Simulation summary

| Crystal | Case | Method | Remark | Cl-Al distance at the transition state (a bond that the reaction forms) [Å] | Si-F distance at the transition state (a bond that the reaction forms) [Å] | Si-Cl distance at the transition state (a bond that the reaction breaks) [Å] | F-Al distance at the transition state (a bond that the reaction breaks) [Å] | Lower bound on the transition state's imaginary frequency [cm-1] |
|---|---|---|---|---|---|---|---|---|
| amorphous Al<sub>2</sub>O<sub>3</sub> surface with an F coverage of 7.2 nm⁻² | ligand transfer F* + SiCl2(CH3)2 → Cl* + SiFCl(CH3)2, which hands Cl to a top Al atom (originally bonded to 2 O and 2 F), surface area of 1.11 nm² per cell | r2SCAN+rVV10 | one patch of a glass that a learned potential made; the surface is metastable, as it has a lower form | 2.34 | 2.12 | 2.24 | 1.76 | 87 |